Computed values

formula	space group	case	method	remark	calculated bandgap energy [eV]	observed
K2SnH6	#225	-	r2SCAN0	-	3.19	-
Mn3Al	#225	-	HSE	not the ground state	0.00	-
YZrZn2	#123	-	HSE	-	0.00	-
LaAuSe2	Pnnm	-4.5% biaxial strain in the (010) plane	MN15	-	3.39	-
AgAuO2	#47	cell parameters taken from AgCuO2	HSE	-	0.00	-
MgMn4Sn	#216	-	HISS+SOC	-	0.00	-
BaSrAgBi	F-43m	+3% biaxial strain in the (111) plane	HISS	-	0.24	-
CaN2Cl2	#12	(001)-plane biaxial strain: +2.4%	DD-r2SCANH	-	9.95	-
ordered Sc0.4In0.2Al0.4N	#160	-	GW (G₀W₀@r2SCAN)	-	1.98	-
LaSn2	#227	cell parameters taken from LaIn2	optB88-vdW	-	0.00	-
ordered Sc0.25In0.5Al0.25N	#38	-	HSE	-	2.33	-
Pb2Hg2ZnS5	#119	cell parameters taken from Cd2Hg2ZnS5	HSE	-	1.22	-
YN2	#15	-	HSE	-	0.00	-
Ruddlesden-Popper K3Zn2F7	-	+2.4% biaxial strain in (100), no Poisson relaxation	r2SCAN50	-	10.64	-
Y3Ru2In	#123	-	LDA	-	0.00	-
Ti2Se	#194	cell parameters taken from Zr2Se	HISS	-	0.00	-
CdSbP	#5	+1% uniaxial deformation along [100]	r²SCAN	-	0.46	-
Na3Sr3P2Sb	#189	-	DD-RSH-CAM	-	1.69	-
BeHg2Zn2Se5	I-4m2	+1.2% uniaxial strain along [100]	r2SCAN+rVV10	-	0.78	-
SrAg4P2	#166	-	r²SCAN	-	0.00	-
HfTaCS	#187	-	HSE	-	0.00	-
TiSe3	Cmcm	on the lattice of TiS3	HSEsol+SOC	-	0.00	-
Cs2AgAs	#63	(001)-plane biaxial strain: +1.5%	HSE	-	1.68	-
Ga2GeSe	I-42d	-	r²SCAN	-	0.84	-
WTe2	R3m	-	GW (G₀W₀@HSE06)	-	1.35	WTe2 (1T', 6-layer polytype): band gap = 0.06 eV (quantum spin Hall monolayer on bilayer graphene/6H-SiC, ARPES)
RaCd2Sb2	P-3m1	at 2 GPa	HISS+SOC	-	0.61	-
Al3BP4	R3m	-	HSE	-	1.85	-
ζ′-Au5Sn	-	-0.75% uniaxial deformation along [0001]	GGA-PBEsol	-	0.00	unstrained Au5Sn (R32): band gap = 0 eV (a metal, no gap)
2H-ZnSe	-	(10-10)-plane biaxial strain: -3%	TASK	-	3.00	unstrained ZnSe (wurtzite, P63mc): band gap = 2.8 eV (300 K, direct)
ordered AlP0.75As0.25	#166	-	HSE12s	-	0.00	-
ScZr3	P-6m2	-	r2SCAN+SOC	-	0.00	-
Ti4Zn	#139	(100)-plane biaxial strain: +1.2%	HSE	-	0.00	-